Relaxed structures from a DFT study of F in place of N at the 180° domain wall on (21-30) in wurtzite GaN

They can include metastable forms and reference structures, such as a clean host or a free molecule. Learned potentials proposed many of the starting structures, and made any amorphous part.

The defect with the wall at one place (FGa108N107, charge +2), relaxed in r2SCAN+rVV10:
216
Lattice="10.3488 0 0 0 8.4054 0 -0.0001 2.9988 28.1843" pbc="T T T"
N 2.781 0.244 0.39
N 7.956 0.244 0.391
Ga 4.756 0.259 0.396
Ga 9.93 0.259 0.397
N 0.194 2.028 0.741
Ga 2.169 2.011 0.741
N 5.368 2.028 0.74
Ga 7.343 2.012 0.741
N 2.778 5.657 1.441
Ga 4.757 5.66 1.447
N 7.953 5.657 1.441
Ga 9.931 5.66 1.448
Ga 2.148 7.441 1.741
Ga 7.322 7.441 1.741
N 0.211 7.449 1.756
N 5.385 7.449 1.756
Ga 4.735 2.649 2.441
Ga 9.909 2.648 2.441
N 2.794 2.65 2.453
N 7.969 2.65 2.453
N 0.208 4.439 2.801
Ga 2.15 4.445 2.784
N 5.383 4.439 2.8
Ga 7.324 4.445 2.784
N 2.791 8.052 3.485
Ga 4.737 8.054 3.482
N 7.965 8.052 3.485
Ga 9.911 8.054 3.481
N 0.204 1.445 3.835
Ga 2.151 1.442 3.826
N 5.379 1.446 3.835
Ga 7.325 1.442 3.826
N 2.792 5.046 4.529
Ga 4.738 5.046 4.521
N 7.966 5.046 4.53
Ga 9.912 5.046 4.521
N 0.205 6.846 4.868
Ga 2.154 6.847 4.853
N 5.379 6.846 4.869
Ga 7.327 6.847 4.853
N 2.792 2.046 5.569
Ga 4.74 2.045 5.553
N 7.966 2.046 5.568
Ga 9.913 2.045 5.552
N 0.205 3.843 5.916
Ga 2.153 3.845 5.896
N 5.379 3.844 5.915
Ga 7.326 3.845 5.896
N 2.792 7.449 6.602
Ga 4.739 7.448 6.585
N 7.966 7.449 6.603
Ga 9.913 7.449 6.581
Ga 2.152 0.841 6.932
Ga 7.325 0.841 6.932
N 0.204 0.841 6.954
N 5.378 0.842 6.952
N 2.79 4.446 7.649
Ga 4.739 4.446 7.629
N 7.965 4.446 7.648
Ga 9.912 4.444 7.627
N 0.204 6.246 7.983
Ga 2.151 6.247 7.96
N 5.376 6.247 7.988
Ga 7.32 6.246 7.959
N 2.787 1.439 8.687
Ga 4.735 1.445 8.661
N 7.964 1.44 8.687
Ga 9.909 1.447 8.66
N 0.201 3.244 9.041
Ga 2.147 3.235 8.998
N 5.376 3.241 9.033
Ga 7.32 3.237 8.999
N 2.794 6.855 9.718
Ga 4.737 6.852 9.7
N 7.964 6.854 9.717
Ga 9.899 6.856 9.677
Ga 7.312 8.645 10.048
N 0.202 8.64 10.076
Ga 2.148 8.646 10.056
N 5.375 8.645 10.068
Ga 4.745 3.848 10.749
Ga 9.895 3.854 10.744
N 2.804 3.838 10.757
N 7.965 3.844 10.763
Ga 2.198 5.619 11.033
Ga 7.332 5.631 11.036
N 0.195 5.638 11.061
N 5.358 5.641 11.08
Ga 9.895 9.295 11.741
N 2.774 9.259 11.789
Ga 4.755 9.278 11.76
N 7.94 9.262 11.784
Ga 2.192 2.631 12.094
N 5.36 2.646 12.136
Ga 7.327 2.631 12.099
N 0.192 2.652 12.126
Ga 0.322 6.441 12.746
N 2.222 6.25 12.92
N 7.426 6.25 12.904
Ga 5.403 6.267 12.894
Ga 2.865 8.034 13.28
N 4.83 8.036 13.272
Ga 7.988 8.036 13.273
N 9.971 8.059 13.299
Ga 0.314 3.051 13.96
Ga 5.402 3.236 13.967
N 7.433 3.24 13.962
N 2.225 3.257 13.973
Ga 2.861 5.045 14.28
N 4.81 5.049 14.287
Ga 7.776 5.043 14.282
F 9.992 5.027 14.269
Ga 0.294 8.636 15.01
Ga 5.454 8.649 14.987
N 2.225 8.657 14.991
N 7.397 8.653 14.991
N 4.814 2.039 15.337
Ga 2.879 2.046 15.352
Ga 8.02 2.042 15.352
N 9.971 2.037 15.364
N 7.409 5.65 16.03
N 2.241 5.651 16.026
Ga 5.426 5.655 16.053
Ga 0.376 5.733 16.295
Ga 2.887 7.472 16.395
N 4.822 7.455 16.377
Ga 8.023 7.459 16.394
N 9.98 7.456 16.383
Ga 0.296 2.64 17.107
N 2.233 2.643 17.07
Ga 5.455 2.64 17.09
N 7.402 2.644 17.07
Ga 2.885 4.431 17.447
N 4.822 4.445 17.415
Ga 8.023 4.438 17.439
N 9.98 4.437 17.418
N 2.224 8.049 18.108
N 7.403 8.048 18.11
Ga 5.454 8.051 18.135
Ga 0.281 8.075 18.165
Ga 2.87 9.849 18.483
N 4.814 9.85 18.456
Ga 8.031 9.851 18.481
N 9.982 9.86 18.462
N 2.223 5.046 19.145
N 7.402 5.047 19.147
Ga 0.279 5.044 19.212
Ga 5.453 5.049 19.175
Ga 2.867 6.847 19.518
N 4.812 6.847 19.494
Ga 8.035 6.848 19.519
N 9.986 6.846 19.496
Ga 0.277 10.45 20.223
N 2.223 10.449 20.19
Ga 5.449 10.449 20.213
N 7.396 10.449 20.192
N 4.811 3.845 20.533
N 9.979 3.84 20.543
Ga 2.865 3.843 20.557
Ga 8.03 3.842 20.558
N 2.222 7.447 21.227
Ga 5.448 7.448 21.25
N 7.396 7.447 21.229
Ga 0.275 7.449 21.258
Ga 2.862 9.246 21.596
N 4.809 9.247 21.576
Ga 8.033 9.246 21.596
N 9.982 9.246 21.578
Ga 0.274 4.445 22.296
N 2.22 4.446 22.267
Ga 5.447 4.445 22.286
N 7.394 4.446 22.268
Ga 2.861 6.245 22.63
N 4.808 6.245 22.613
Ga 8.033 6.245 22.631
N 9.982 6.243 22.615
Ga 0.272 9.847 23.33
N 2.22 9.848 23.31
Ga 5.446 9.848 23.326
N 7.394 9.848 23.311
Ga 2.862 3.243 23.663
N 4.808 3.244 23.652
Ga 8.035 3.243 23.663
N 9.981 3.242 23.655
N 2.22 6.844 24.346
N 7.395 6.844 24.347
Ga 0.274 6.848 24.36
Ga 5.448 6.848 24.358
Ga 2.863 8.641 24.7
N 4.809 8.644 24.695
Ga 8.037 8.641 24.701
N 9.983 8.643 24.696
Ga 0.275 3.844 25.401
N 2.216 3.85 25.381
Ga 5.449 3.845 25.399
N 7.391 3.85 25.382
Ga 2.864 5.641 25.742
N 4.805 5.639 25.728
Ga 8.038 5.641 25.743
N 9.979 5.639 25.729
N 2.214 9.246 26.424
N 7.388 9.246 26.425
Ga 0.276 9.254 26.442
Ga 5.45 9.254 26.441
Ga 2.842 11.035 26.736
N 4.82 11.038 26.74
Ga 8.016 11.035 26.736
N 9.995 11.038 26.741
Ga 0.255 6.278 27.443
N 2.23 6.262 27.441
Ga 5.43 6.278 27.442
N 7.405 6.262 27.441
Ga 2.843 8.031 27.787
N 4.817 8.046 27.791
Ga 8.017 8.031 27.787
N 9.991 8.046 27.791

The defect with the wall at one place (FGa108N107, charge +2), relaxed in r2SCAN+rVV10:
216
Lattice="10.3488 0 0 0 8.4054 0 -0.0001 2.9988 28.1843" pbc="T T T"
N 2.782 0.243 0.391
N 7.956 0.243 0.392
Ga 4.757 0.258 0.397
Ga 9.931 0.258 0.397
N 0.195 2.027 0.741
Ga 2.17 2.012 0.742
N 5.369 2.028 0.742
Ga 7.344 2.012 0.742
N 2.779 5.657 1.441
Ga 4.758 5.66 1.447
N 7.954 5.657 1.442
Ga 9.933 5.66 1.447
Ga 2.15 7.441 1.743
Ga 7.324 7.441 1.743
N 0.212 7.449 1.758
N 5.386 7.449 1.758
Ga 4.737 2.648 2.442
Ga 9.911 2.648 2.442
N 2.796 2.65 2.454
N 7.97 2.65 2.454
N 0.21 4.44 2.801
Ga 2.152 4.446 2.785
N 5.384 4.44 2.801
Ga 7.326 4.445 2.785
N 2.793 8.051 3.488
Ga 4.739 8.054 3.485
N 7.967 8.051 3.489
Ga 9.913 8.054 3.483
N 0.206 1.445 3.836
Ga 2.154 1.442 3.828
N 5.381 1.446 3.837
Ga 7.328 1.442 3.827
N 2.794 5.046 4.53
Ga 4.74 5.047 4.522
N 7.968 5.046 4.531
Ga 9.914 5.046 4.521
N 0.208 6.846 4.872
Ga 2.157 6.847 4.858
N 5.382 6.847 4.874
Ga 7.33 6.847 4.858
N 2.794 2.046 5.571
Ga 4.742 2.045 5.556
N 7.969 2.045 5.571
Ga 9.917 2.045 5.554
N 0.208 3.843 5.915
Ga 2.156 3.845 5.897
N 5.382 3.845 5.916
Ga 7.329 3.845 5.896
N 2.795 7.449 6.609
Ga 4.743 7.45 6.591
N 7.969 7.448 6.61
Ga 9.917 7.45 6.584
Ga 2.156 0.843 6.937
Ga 7.328 0.842 6.935
N 0.207 0.842 6.956
N 5.381 0.843 6.957
N 2.794 4.447 7.647
Ga 4.741 4.445 7.629
N 7.969 4.447 7.648
Ga 9.915 4.443 7.625
N 0.21 6.243 7.987
Ga 2.16 6.246 7.972
N 5.38 6.245 7.995
Ga 7.326 6.244 7.969
N 2.791 1.446 8.693
Ga 4.74 1.444 8.671
N 7.968 1.442 8.691
Ga 9.915 1.446 8.665
N 0.205 3.247 9.037
Ga 2.153 3.246 9.004
N 5.378 3.246 9.034
Ga 7.322 3.24 8.999
N 2.788 6.845 9.731
N 7.969 6.844 9.735
Ga 4.736 6.851 9.702
Ga 9.913 6.859 9.672
Ga 2.154 8.645 10.05
Ga 7.316 8.643 10.044
N 0.204 8.646 10.078
N 5.374 8.645 10.077
Ga 4.741 3.845 10.748
Ga 9.901 3.846 10.738
N 7.966 3.849 10.761
N 2.797 3.861 10.758
N 0.207 5.636 11.11
Ga 2.162 5.649 11.104
N 5.38 5.644 11.116
Ga 7.306 5.631 11.07
N 2.793 9.246 11.812
Ga 4.735 9.246 11.798
N 7.973 9.242 11.805
Ga 9.905 9.27 11.779
N 0.196 2.647 12.119
Ga 2.201 2.64 12.083
N 5.358 2.631 12.123
Ga 7.332 2.627 12.084
Ga 9.854 6.414 12.652
N 2.773 6.26 12.836
Ga 4.744 6.288 12.804
N 7.965 6.251 12.847
Ga 2.182 8.039 13.17
N 5.369 8.047 13.18
N 0.189 8.06 13.188
Ga 7.329 8.068 13.17
N 7.431 3.242 13.943
Ga 0.318 3.065 13.951
Ga 5.402 3.221 13.952
N 2.233 3.252 13.964
Ga 2.866 5.02 14.314
N 4.87 5.031 14.308
F 10.109 5.018 14.31
Ga 7.66 5.057 14.272
Ga 0.263 8.647 15.043
N 2.228 8.662 15.012
Ga 5.43 8.655 15.029
N 7.416 8.664 15.01
Ga 2.876 2.035 15.345
N 4.807 2.041 15.335
Ga 8.021 2.047 15.339
N 9.968 2.048 15.354
N 2.237 5.65 16.025
N 7.396 5.66 16.027
Ga 5.421 5.655 16.065
Ga 0.365 5.718 16.261
N 4.808 7.449 16.382
N 9.971 7.442 16.378
Ga 2.876 7.473 16.385
Ga 8.02 7.464 16.384
Ga 0.294 2.642 17.104
N 2.23 2.644 17.065
Ga 5.452 2.643 17.089
N 7.399 2.649 17.061
N 4.815 4.443 17.422
Ga 8.022 4.439 17.432
N 9.978 4.438 17.413
Ga 2.88 4.428 17.45
N 2.22 8.045 18.105
N 7.399 8.047 18.106
Ga 5.452 8.051 18.139
Ga 0.278 8.069 18.162
Ga 2.865 9.847 18.477
N 4.811 9.849 18.452
Ga 8.027 9.851 18.473
N 9.979 9.857 18.454
N 2.218 5.046 19.145
N 7.399 5.048 19.141
Ga 0.274 5.044 19.204
Ga 5.45 5.048 19.177
Ga 2.862 6.847 19.516
N 4.808 6.846 19.494
Ga 8.031 6.849 19.515
N 9.982 6.845 19.494
Ga 0.274 10.448 20.217
N 2.22 10.448 20.186
Ga 5.445 10.449 20.21
N 7.393 10.449 20.186
N 4.807 3.844 20.534
N 9.976 3.839 20.538
Ga 2.861 3.841 20.556
Ga 8.027 3.842 20.552
N 2.219 7.446 21.226
Ga 5.445 7.448 21.249
N 7.393 7.447 21.226
Ga 0.272 7.448 21.254
Ga 2.859 9.246 21.593
N 4.806 9.247 21.573
Ga 8.03 9.247 21.591
N 9.979 9.246 21.574
Ga 0.271 4.444 22.292
N 2.218 4.445 22.265
Ga 5.444 4.445 22.286
N 7.392 4.445 22.265
Ga 2.859 6.244 22.629
N 4.806 6.244 22.613
Ga 8.031 6.244 22.628
N 9.979 6.243 22.613
Ga 0.27 9.847 23.326
N 2.218 9.848 23.308
Ga 5.444 9.848 23.325
N 7.393 9.848 23.308
Ga 2.86 3.242 23.662
N 4.806 3.244 23.652
Ga 8.033 3.243 23.661
N 9.98 3.242 23.653
N 2.219 6.843 24.346
N 7.394 6.843 24.346
Ga 0.272 6.847 24.358
Ga 5.446 6.847 24.357
Ga 2.862 8.641 24.699
N 4.807 8.644 24.694
Ga 8.035 8.641 24.698
N 9.981 8.643 24.694
Ga 0.273 3.844 25.4
N 2.215 3.849 25.381
Ga 5.448 3.844 25.398
N 7.39 3.849 25.381
Ga 2.863 5.641 25.742
N 4.804 5.639 25.729
Ga 8.037 5.641 25.742
N 9.978 5.638 25.729
N 2.213 9.245 26.424
N 7.388 9.245 26.424
Ga 0.276 9.253 26.441
Ga 5.45 9.254 26.44
Ga 2.842 11.035 26.736
N 4.82 11.038 26.741
Ga 8.015 11.035 26.736
N 9.994 11.037 26.741
Ga 0.255 6.277 27.442
N 2.23 6.261 27.441
Ga 5.429 6.277 27.442
N 7.405 6.261 27.441
Ga 2.843 8.031 27.786
N 4.817 8.046 27.791
Ga 8.017 8.031 27.786
N 9.992 8.046 27.791

The defect with the wall at one place (FGa108N107, charge +2), relaxed in r2SCAN+rVV10:
216
Lattice="10.3488 0 0 0 8.4054 0 -0.0001 2.9988 28.1843" pbc="T T T"
N 2.784 0.244 0.393
N 7.958 0.244 0.393
Ga 4.758 0.259 0.399
Ga 9.932 0.259 0.399
N 0.196 2.028 0.742
Ga 2.171 2.012 0.743
N 5.37 2.028 0.742
Ga 7.345 2.012 0.743
N 2.781 5.657 1.443
Ga 4.76 5.661 1.449
N 7.955 5.657 1.443
Ga 9.934 5.66 1.449
Ga 2.152 7.442 1.745
Ga 7.325 7.442 1.745
N 0.214 7.449 1.759
N 5.388 7.45 1.76
Ga 4.738 2.649 2.443
Ga 9.913 2.649 2.442
N 2.797 2.651 2.455
N 7.972 2.651 2.455
N 0.212 4.44 2.802
Ga 2.154 4.446 2.787
N 5.386 4.441 2.803
Ga 7.328 4.446 2.787
N 2.795 8.052 3.49
Ga 4.741 8.055 3.486
N 7.969 8.052 3.49
Ga 9.915 8.055 3.485
N 0.209 1.446 3.837
Ga 2.156 1.443 3.829
N 5.383 1.447 3.838
Ga 7.33 1.443 3.829
N 2.796 5.047 4.533
Ga 4.742 5.048 4.524
N 7.971 5.047 4.532
Ga 9.917 5.047 4.522
N 0.21 6.847 4.873
Ga 2.16 6.848 4.861
N 5.384 6.848 4.875
Ga 7.333 6.848 4.859
N 2.797 2.047 5.572
Ga 4.745 2.047 5.556
N 7.971 2.047 5.571
Ga 9.919 2.046 5.553
N 0.211 3.845 5.916
Ga 2.159 3.846 5.901
N 5.384 3.846 5.918
Ga 7.331 3.846 5.9
N 2.797 7.45 6.612
N 7.972 7.449 6.61
Ga 4.746 7.45 6.591
Ga 9.919 7.451 6.586
Ga 2.159 0.844 6.937
Ga 7.331 0.843 6.935
N 0.21 0.843 6.954
N 5.384 0.844 6.956
Ga 4.744 4.448 7.631
Ga 9.917 4.445 7.625
N 2.797 4.448 7.653
N 7.971 4.448 7.652
N 0.213 6.244 7.99
Ga 2.162 6.247 7.976
N 5.383 6.248 7.996
Ga 7.329 6.247 7.972
N 2.796 1.447 8.69
Ga 4.744 1.445 8.668
N 7.971 1.445 8.69
Ga 9.916 1.448 8.66
N 0.209 3.246 9.035
Ga 2.158 3.245 9.013
N 5.381 3.245 9.037
Ga 7.326 3.242 9.008
N 2.791 6.85 9.739
N 7.972 6.849 9.735
Ga 4.742 6.854 9.704
Ga 9.917 6.857 9.678
Ga 7.324 8.651 10.049
N 0.21 8.65 10.071
Ga 2.16 8.653 10.051
N 5.38 8.651 10.076
Ga 4.74 3.847 10.744
Ga 9.9 3.85 10.727
N 2.792 3.848 10.772
N 7.963 3.844 10.769
N 0.21 5.639 11.118
Ga 2.164 5.641 11.094
N 5.374 5.647 11.111
Ga 7.309 5.636 11.075
Ga 4.739 9.248 11.792
N 2.794 9.262 11.81
N 7.978 9.258 11.808
Ga 9.916 9.256 11.768
Ga 7.312 2.644 12.131
N 0.223 2.657 12.139
Ga 2.171 2.654 12.143
N 5.378 2.64 12.151
Ga 9.829 6.395 12.674
Ga 4.768 6.272 12.824
N 7.955 6.245 12.854
N 2.795 6.256 12.854
N 0.199 8.049 13.175
Ga 2.189 8.055 13.159
N 5.363 8.051 13.171
Ga 7.331 8.061 13.158
Ga 9.868 3.087 13.809
Ga 4.788 3.237 13.864
N 2.757 3.255 13.886
N 7.953 3.266 13.872
F 0.082 5.034 14.211
N 5.318 5.047 14.227
Ga 7.322 5.035 14.219
Ga 2.528 5.058 14.271
N 2.232 8.648 15.005
N 7.411 8.647 15.007
Ga 0.27 8.657 15.025
Ga 5.432 8.654 15.02
Ga 2.855 2.006 15.382
N 4.826 2.023 15.361
Ga 7.989 2.01 15.393
N 9.991 2.028 15.367
N 2.226 5.649 16.034
N 7.416 5.65 16.046
Ga 5.444 5.66 16.091
Ga 0.338 5.727 16.287
N 4.804 7.444 16.377
Ga 8.024 7.441 16.377
Ga 2.881 7.474 16.386
N 9.977 7.453 16.372
Ga 0.29 2.64 17.09
N 2.224 2.644 17.074
Ga 5.449 2.643 17.087
N 7.391 2.654 17.081
N 4.806 4.441 17.419
Ga 8.024 4.449 17.429
N 9.979 4.431 17.42
Ga 2.879 4.42 17.454
N 2.219 8.043 18.103
N 7.402 8.048 18.102
Ga 5.455 8.052 18.136
Ga 0.276 8.075 18.16
Ga 2.867 9.842 18.485
N 4.81 9.848 18.456
Ga 8.029 9.847 18.482
N 9.98 9.86 18.455
N 2.218 5.046 19.144
N 7.399 5.045 19.147
Ga 0.275 5.043 19.211
Ga 5.452 5.047 19.179
Ga 2.865 6.847 19.517
N 4.81 6.846 19.492
Ga 8.029 6.848 19.513
N 9.982 6.845 19.491
Ga 0.273 10.448 20.218
N 2.219 10.448 20.189
Ga 5.446 10.447 20.212
N 7.394 10.448 20.192
N 4.807 3.843 20.534
N 9.977 3.838 20.542
Ga 2.862 3.841 20.557
Ga 8.027 3.842 20.556
N 2.219 7.446 21.226
Ga 5.446 7.448 21.249
N 7.394 7.447 21.227
Ga 0.272 7.448 21.254
Ga 2.859 9.245 21.596
N 4.806 9.246 21.576
Ga 8.031 9.246 21.595
N 9.98 9.245 21.576
Ga 0.271 4.444 22.295
N 2.218 4.445 22.266
Ga 5.445 4.444 22.287
N 7.392 4.445 22.268
Ga 2.859 6.244 22.63
N 4.806 6.244 22.613
Ga 8.031 6.244 22.629
N 9.98 6.243 22.613
Ga 0.27 9.847 23.328
N 2.219 9.848 23.31
Ga 5.444 9.847 23.327
N 7.393 9.848 23.311
Ga 2.861 3.242 23.663
N 4.806 3.243 23.653
Ga 8.034 3.242 23.663
N 9.98 3.242 23.655
N 2.22 6.843 24.346
N 7.394 6.843 24.347
Ga 0.273 6.847 24.359
Ga 5.447 6.847 24.358
Ga 2.862 8.64 24.701
N 4.808 8.644 24.696
Ga 8.036 8.64 24.701
N 9.982 8.643 24.696
Ga 0.274 3.844 25.402
N 2.216 3.85 25.382
Ga 5.448 3.844 25.4
N 7.39 3.85 25.383
Ga 2.864 5.641 25.743
N 4.805 5.639 25.729
Ga 8.038 5.641 25.743
N 9.979 5.639 25.73
N 2.214 9.246 26.425
N 7.388 9.246 26.426
Ga 0.276 9.254 26.442
Ga 5.451 9.254 26.442
Ga 2.842 11.035 26.738
N 4.821 11.038 26.742
Ga 8.016 11.035 26.738
N 9.995 11.037 26.743
Ga 0.256 6.278 27.443
N 2.231 6.262 27.442
Ga 5.431 6.278 27.443
N 7.406 6.262 27.442
Ga 2.844 8.031 27.788
N 4.818 8.046 27.793
Ga 8.018 8.031 27.788
N 9.992 8.046 27.792

The defect with the wall at one place (FGa108N107, charge +2), relaxed in r2SCAN+rVV10:
216
Lattice="10.3488 0 0 0 8.4054 0 -0.0001 2.9988 28.1843" pbc="T T T"
N 2.783 0.244 0.393
N 7.957 0.244 0.393
Ga 4.757 0.259 0.398
Ga 9.932 0.258 0.398
N 0.196 2.028 0.743
Ga 2.171 2.012 0.744
N 5.37 2.028 0.743
Ga 7.345 2.012 0.743
N 2.78 5.657 1.444
Ga 4.759 5.66 1.449
N 7.955 5.657 1.444
Ga 9.933 5.66 1.45
Ga 2.151 7.441 1.745
Ga 7.325 7.441 1.744
N 0.213 7.449 1.759
N 5.387 7.45 1.759
Ga 4.737 2.649 2.443
Ga 9.912 2.649 2.443
N 2.796 2.651 2.456
N 7.971 2.651 2.456
N 0.211 4.44 2.803
Ga 2.153 4.446 2.788
N 5.385 4.44 2.803
Ga 7.327 4.446 2.787
N 2.793 8.052 3.49
Ga 4.739 8.055 3.486
N 7.968 8.052 3.49
Ga 9.914 8.055 3.485
N 0.207 1.446 3.838
Ga 2.154 1.443 3.83
N 5.381 1.447 3.838
Ga 7.328 1.443 3.829
N 2.794 5.046 4.534
Ga 4.741 5.047 4.524
N 7.969 5.046 4.533
Ga 9.915 5.047 4.524
N 0.208 6.847 4.874
Ga 2.158 6.848 4.861
N 5.382 6.848 4.874
Ga 7.331 6.848 4.859
N 2.795 2.047 5.573
Ga 4.743 2.046 5.556
N 7.97 2.046 5.572
Ga 9.917 2.046 5.555
N 0.208 3.844 5.919
Ga 2.157 3.846 5.902
N 5.382 3.845 5.918
Ga 7.33 3.846 5.9
N 2.795 7.45 6.611
N 7.97 7.449 6.61
Ga 4.743 7.451 6.59
Ga 9.917 7.451 6.586
Ga 2.157 0.844 6.939
Ga 7.329 0.843 6.937
N 0.208 0.843 6.957
N 5.382 0.844 6.957
Ga 4.742 4.447 7.631
Ga 9.915 4.445 7.628
N 2.794 4.447 7.654
N 7.969 4.448 7.653
N 0.211 6.244 7.99
Ga 2.16 6.247 7.975
N 5.381 6.248 7.993
Ga 7.327 6.247 7.97
N 2.793 1.446 8.693
Ga 4.742 1.446 8.668
N 7.968 1.444 8.692
Ga 9.914 1.448 8.663
N 0.206 3.246 9.041
Ga 2.156 3.245 9.015
N 5.378 3.246 9.037
Ga 7.324 3.243 9.009
N 2.789 6.85 9.736
N 7.971 6.85 9.731
Ga 4.738 6.853 9.698
Ga 9.914 6.857 9.678
N 0.208 8.649 10.076
N 5.378 8.649 10.076
Ga 7.324 8.65 10.054
Ga 2.159 8.653 10.057
Ga 4.738 3.845 10.747
Ga 9.901 3.846 10.738
N 2.788 3.849 10.776
N 7.962 3.847 10.771
N 0.209 5.641 11.118
Ga 2.163 5.644 11.095
N 5.374 5.649 11.104
Ga 7.309 5.641 11.073
N 2.783 9.254 11.816
Ga 4.734 9.251 11.785
N 7.971 9.25 11.813
Ga 9.912 9.262 11.767
Ga 7.308 2.64 12.12
Ga 2.164 2.652 12.14
N 5.373 2.643 12.15
N 0.208 2.664 12.161
Ga 9.829 6.389 12.675
N 2.795 6.265 12.848
Ga 4.773 6.273 12.811
N 7.95 6.252 12.85
N 0.211 8.047 13.203
Ga 2.161 8.062 13.2
N 5.381 8.057 13.195
Ga 7.313 8.072 13.203
Ga 9.83 3.057 13.857
N 2.799 3.239 13.9
Ga 4.773 3.211 13.888
N 7.952 3.253 13.892
F 0.058 5.037 14.214
N 5.302 5.044 14.218
Ga 7.316 5.042 14.206
Ga 2.576 5.062 14.265
N 2.776 8.665 14.913
Ga 4.76 8.674 14.912
N 7.968 8.668 14.912
Ga 9.933 8.67 14.92
Ga 2.188 2.032 15.275
N 5.37 2.037 15.269
Ga 7.334 2.023 15.281
N 0.205 2.054 15.264
N 2.229 5.637 16.021
N 7.412 5.645 16.034
Ga 5.444 5.665 16.081
Ga 0.341 5.718 16.258
Ga 2.86 7.448 16.423
N 4.819 7.43 16.398
Ga 8.006 7.418 16.41
N 10 7.435 16.398
Ga 0.266 2.649 17.135
N 2.237 2.647 17.1
Ga 5.434 2.653 17.128
N 7.415 2.655 17.098
N 4.805 4.448 17.414
Ga 8.027 4.44 17.419
N 9.978 4.439 17.413
Ga 2.883 4.414 17.45
N 2.215 8.046 18.112
Ga 5.455 8.051 18.128
N 7.397 8.051 18.106
Ga 0.277 8.069 18.152
Ga 2.868 9.844 18.479
N 4.806 9.841 18.46
N 9.976 9.849 18.461
Ga 8.03 9.85 18.473
N 2.22 5.049 19.14
N 7.402 5.047 19.14
Ga 0.276 5.049 19.207
Ga 5.455 5.052 19.177
Ga 2.868 6.845 19.523
N 4.812 6.848 19.494
Ga 8.032 6.846 19.517
N 9.983 6.847 19.494
Ga 0.276 10.447 20.222
N 2.221 10.446 20.189
Ga 5.449 10.447 20.216
N 7.395 10.446 20.19
N 4.808 3.844 20.529
Ga 8.027 3.842 20.55
N 9.978 3.839 20.537
Ga 2.862 3.84 20.554
N 2.22 7.447 21.228
Ga 5.447 7.448 21.249
N 7.395 7.447 21.227
Ga 0.273 7.448 21.254
Ga 2.86 9.246 21.596
N 4.807 9.246 21.577
Ga 8.032 9.247 21.594
N 9.981 9.245 21.577
Ga 0.272 4.443 22.292
N 2.219 4.445 22.264
Ga 5.446 4.444 22.285
N 7.394 4.444 22.264
Ga 2.86 6.244 22.63
N 4.807 6.243 22.613
Ga 8.032 6.244 22.629
N 9.981 6.242 22.614
Ga 0.271 9.847 23.329
N 2.219 9.848 23.311
Ga 5.445 9.847 23.327
N 7.394 9.848 23.311
Ga 2.861 3.242 23.662
N 4.807 3.244 23.651
Ga 8.034 3.243 23.661
N 9.981 3.242 23.653
N 2.22 6.843 24.347
N 7.395 6.843 24.346
Ga 0.273 6.846 24.359
Ga 5.448 6.847 24.357
Ga 2.863 8.64 24.701
N 4.808 8.643 24.696
Ga 8.036 8.64 24.701
N 9.982 8.643 24.697
Ga 0.274 3.844 25.401
N 2.216 3.849 25.381
Ga 5.449 3.844 25.399
N 7.391 3.849 25.381
Ga 2.864 5.641 25.743
N 4.805 5.639 25.73
Ga 8.038 5.641 25.743
N 9.979 5.638 25.73
N 2.214 9.245 26.426
N 7.389 9.245 26.426
Ga 0.276 9.253 26.443
Ga 5.451 9.254 26.442
Ga 2.842 11.035 26.737
N 4.821 11.038 26.741
Ga 8.016 11.035 26.737
N 9.995 11.037 26.742
Ga 0.256 6.277 27.444
N 2.231 6.261 27.443
Ga 5.43 6.278 27.443
N 7.406 6.262 27.442
Ga 2.844 8.031 27.789
N 4.818 8.046 27.793
Ga 8.018 8.031 27.788
N 9.992 8.046 27.793
